According to PBE+D3(BJ), a nanosheet of AsSbSe2Te (remark: doubtful) has an electron affinity of 4.63 eV. According to PBEsol+D3(BJ), a nanosheet of ordered In0.5Ga0.5Se (bilayer, 0° twist, Se atop In) (remark: doubtful) has an electron affinity of 4.63 eV. According to HSE06@PBE, a nanosheet of HfS2 (180°-twisted bilayer, S-on-Hf stacking) has an electron affinity of 4.84 eV. At the HSE06@PBE level, a sheet of WSeTe (two layers, turned 180°, Te over Se) (remark: doubtful) shows an electron affinity of 4.12 eV. At the DFT-r2SCAN level, a sheet of Tl2O (two layers, parallel, Tl over Tl) shows an electron affinity of 3.91 eV. At the HSE03 level, a nanosheet of MoS2 shows an electron affinity of 4.04 eV. According to PBE+D3(BJ), a nanosheet of PtSSe (remark: doubtful) has an electron affinity of 4.78 eV. According to PBE+D3, a nanosheet of Sb2SeTe2 (180°-twisted bilayer, Se-on-Sb stacking) (remark: doubtful) has an electron affinity of 3.79 eV. At the DFT-r2SCAN level, a nanosheet of Bi2SeTe2 (180°-twisted bilayer, Te-on-Se stacking) (remark: doubtful) shows an electron affinity of 5.21 eV. According to DFT-r2SCAN, a nanosheet of GaSe (double layer, interlayer rotation 180°, Se–Se eclipsed across the interface) has an electron affinity of 3.70 eV. At the DFT (LDA) level, a nanosheet of Si3H (bilayer, one layer rotated by 180°, H at the hollow site) shows an electron affinity of 3.96 eV. At the HSE06+D3(BJ) level, a sheet of Bi2SSe2 (two layers, parallel, Se over Bi) shows an electron affinity of 4.92 eV. At the rev-vdW-DF2 level, a nanosheet of PbBr2 (parallel-stacked bilayer with Br directly above non-interfacial Br) shows an electron affinity of 4.50 eV. According to DFT-r2SCAN, a nanosheet of CdCl2 (bilayer, parallel stacking, Cl over Cl) has an electron affinity of 3.84 eV. At the PBE+D3(BJ) level, a sheet of SnS2 (two layers, parallel, S over S) shows an electron affinity of 5.30 eV. At the r2SCAN+rVV10 level, a sheet of ZrSSe (two layers, parallel, S over Zr) (remark: doubtful) shows an electron affinity of 5.38 eV. According to MS2, a nanosheet of BiScSe2Te (remark: doubtful) has an electron affinity of 3.97 eV. According to optB86b-vdW, a sheet of BiSbSeTe2 (two layers, turned 180°, Te over Se) (remark: doubtful) has an electron affinity of 4.52 eV. At the PBEsol+D3(BJ) level, a nanosheet of LuLaGeI2 (bilayer, 0° twist, I atop Lu) (remark: doubtful) shows an electron affinity of 4.38 eV. At the PBEsol+D3 level, a nanosheet of SnSSe (180°-twisted bilayer, Se-on-S stacking) (remark: doubtful) shows an electron affinity of 5.73 eV. At the DFT-HSE06 level, a nanosheet of HgPbTe2 (two stacked monolayers, same orientation, tellurium over hollow sites) (remark: doubtful) shows an electron affinity of 4.48 eV. At the rVV10 level, a nanosheet of ordered In0.5Ga0.5S (remark: doubtful) shows an electron affinity of 4.71 eV. According to DFT (LDA), a nanosheet of GaS (bilayer, 0° twist, S atop Ga) has an electron affinity of 4.13 eV. At the DFT (LDA) level, a nanosheet of BiSbSe2Te (bilayer, 0° twist, Se atop Te) shows an electron affinity of 4.91 eV.